Calculated properties

Formula & System & Method & Remark & Arrhenius activation energy of the reaction from the adsorbed state at 250 °C [eV] & Decadic logarithm of the rate coefficient in s⁻¹ for reaction out of the adsorbed state at 250 °C & log10(forward TOF / s⁻¹) at 250 °C, without the back reaction \\
\hline
OH-terminated amorphous Al₂O₃ (7.2 OH nm⁻²) & reaction butanal → butanal* (bound by its C and its O, with one of the surface's OH pulled off it and onto the C in the product's settled form), cell footprint 1.11 nm², gas pressure set to 10 Pa & transition-state theory on ωB97M-V//r2SCAN+rVV10 & r2SCAN+rVV10 missed its lab check on sticking probabilities; includes a surface proton's move; one patch of a glass that a learned potential made; the slab has a lower form & 1.55 & -3.3 & -6.4 \\